Calculated properties

- reaction of the OH⁻ anion with InCl2(H2O)–AsH2 (model compound for InAs) that cleaves the In–As linkage in water, 3 further explicit waters, etchant at 1 mol/L, hydrolysis: PBE0-D3(BJ)/SMD//B3LYP-D4 (remark: this method missed its lab check; the change with temperature is unreliable; the metal has fewer neighbors than in many solids, so may react far more easily than its film; the metal may hold too few waters; ωB97M-V's barriers on metals are below measured ones) log10 of the per-bond transition state theory rate in s⁻¹ at 80 °C in 1 M etchant -3.7
- wurtzite Al0.83Sc0.17N doped with 4.17% Y on the cation sites, stress-free, one quasi-random Al38Sc8Y2N48 cell, single domain: LDA (remark: not checked against measurements) elastic tensor component C11 326 GPa, elastic tensor component C12 150 GPa, elastic tensor component C13 132 GPa, elastic tensor component C33 257 GPa, elastic tensor component C44 98 GPa
- amorphous Al2O3 with 7.2 OH per 100 Å² of surface, reaction Ru(C6H6)(chd) → Ru(C6H6)* + chd (with further changes of bonds; Ru(C6H6)(chd) = (benzene)(1,3-cyclohexadiene)ruthenium), 1.11 nm² cell, gas at 10 Pa: transition-state theory on ωB97M-V//r2SCAN+rVV10 (remark: r2SCAN+rVV10 missed its lab check on sticking probabilities; a lower path may exist; crowded by its periodic images; includes a surface proton's move; one patch of a glass that a learned potential made; other bonds change too; the slab has a lower form; with estimated vibrations) common logarithm of the forward reaction rate coefficient (per second, from the adsorbed state) at 250 °C -11.8
- ditungsten carbide (P-31m, trigonal), Al impurity, rich limits set by the pure elements or spontaneous vacancies, ignoring other compounds: r2SCAN (remark: this method missed its lab check) activation energy for W-vacancy-mediated diffusion at equilibrium under W-rich conditions, referenced to the most stable site 4.08 eV, equilibrium activation energy for diffusion by the W vacancy mechanism, relative to its most stable site (C-rich limit) 4.04 eV
- intermediate in the aqueous cleavage of the Si-F bond of Si(OH)3-F by HO2⁻ (keeping its O-O bond), 3 further explicit waters, etchant at 1 mol/L, associative path; at this point: adduct: B3LYP-D4/C-PCM Si(central)–F(leaving) bond length 1.709 Å
- amorphous InGaZnO_x (In/Ga/Zn molar ratio 4/1/1), In atom (bonded to 5 O; to 6 O without the defect; 2.61 Å from the defect) at interstitial H (charge +1; as a hydroxyl; nearest metals Zn at 2.3 Å, In at 2.6 Å, Ga at 2.7 Å, In at 2.7 Å and In at 2.9 Å): LAK on r2SCAN geometries (remark: such values missed their lab check, which had only other elements; a learned potential made the glass; includes a lasting rearrangement of the glass) quadrupole coupling constant C_Q of ¹¹⁵In 197 MHz
- amorphous SiO2 with 4.1×10¹⁴ OH/cm², reaction O-H* + O-SiCl3* → (O)2SiCl2* + HCl (later ligand exchange; following O-H* + SiCl4 → O-SiCl3* + HCl; the grafted Si is bonded to one O of the surface), 1.45 nm² cell: HSE06-D3(BJ)//r2SCAN+rVV10 (remark: r2SCAN+rVV10 missed its lab check on barriers; one patch of a glass that a learned potential made) forward activation energy 1.23 eV, reverse activation energy from the adsorbed products 1.05 eV
- coincidence interface of C54 TiSi2(001) with Ru(0001), matched at 1:3 surface cells, rotated by 29.9°, Ru strained by 2% and 1.4%, with a the shortest axis and c the longest: r2SCAN (remark: not checked against measurements; an idealized interface) cleavage energy within the TiSi2, with the interfacial TiSi2 layer remaining attached 3.43 J/m^2
- Mo-substituted SnO2 (P42/mnm, Sn-site dopant fraction x = 4.17%, N_Mo = 1.1×10²¹ cm⁻³), periodic array of neutral dopants, at the undoped r2SCAN lattice, no spin-orbit coupling: HSE06 on r2SCAN geometries (remark: not checked against measurements) mean energy of the majority-spin Mo d level in the conduction band (above the valence band edge) 4.33 eV, bottom of the majority-spin Mo d level in the conduction band (above the valence band edge) 4.30 eV, top of the majority-spin Mo d level in the conduction band (above the valence band edge) 4.35 eV, filling of the majority-spin Mo d level in the conduction band 0.0 %, share on Mo of the majority-spin Mo d level in the conduction band 74 %
- wurtzite AlN alloyed with In at 8.33% of cation sites, where In-containing and In-free basal cation planes alternate, stress-free, Al44In4N48 cell, uniform polarization reversal through the layered hexagonal structure: r2SCAN (remark: not checked against measurements) ferroelectric switching energy barrier 291.0 meV per formula unit, energy difference between the reversed and initial states at fixed dopant positions 0.0 meV per formula unit, Ps = ΔP/2 along the c axis 132.5 μC/cm²
- H-phase Ti2AlC, (10-10) top surface, current along [-12-10], single crystal with fully diffuse surfaces: r2SCAN + a Boltzmann size-effect model (remark: not checked against measurements; its bulk resistivity comes from a calculation that missed its lab check) 295 K resistivity of a 5 nm-thick film 23.6 uOhm cm, 295 K resistivity of a 10 nm-thick film 15.9 uOhm cm, 295 K resistivity of a 20 nm-thick film 11.9 uOhm cm
- NH2⁻ formation from gaseous GeH(NH2) by electron-induced ion-pair dissociation, leaving GeH⁺: CCSD(T)//ωB97X-D3(BJ) (remark: not checked against measurements) thermochemical threshold at 0 K 10.82 eV
- alpha-tin monoxide (P4/nmm, tetragonal), point defect Ar_i: r2SCAN+rVV10 d_min(Ar–O), q = 0 2.73 Å
- gas-phase fragmentation of CHF2CF2CHF2⁺ to F⁺ and neutral CHF2CF2CHF, parent molecule: 1,1,2,2,3,3-hexafluoropropane: ωB97M-V//ωB97X-D3(BJ) (remark: not checked against measurements) dissociation energy at 0 K 11.00 eV
- V_Ru at the Al-terminated (001) surface of Os2Al3-type Ru2Al3, ideal cut, lowest-energy termination: r2SCAN + transition-state theory with r2SCAN vibrations (remark: this method missed its lab check on pure metals' adatoms; uses lower magnetic states in which it wasn't relaxed) log₁₀(Dd / cm² s⁻¹) at 300 °C -28.6, common logarithm of the surface mass-transport product δD (cm³/s) in stoichiometric material at 100 °C -71.5, common logarithm of the surface mass-transport product δD (cm³/s) in stoichiometric material at 300 °C -49.4, common logarithm of the surface mass-transport product δD (cm³/s) in stoichiometric material at 400 °C -43.3
- gaseous InMeEt, name: ethyl(methyl)indium: r2SCAN-D4//ωB97X-D3(BJ) (remark: not checked against measurements) vertical ionization potential 6.71 eV, AIE 5.82 eV, vertical electron affinity 0.71 eV, adiabatic electron affinity 1.18 eV, vertical detachment energy of the anion 1.35 eV